| Crystal | System | Theory | Density of states within about 0.2 eV of the Fermi level [states/eV per atom] |
|---|---|---|---|
| β-NiAl | (110) facet, film thickness 4.0 Å | PBE | 0.750 |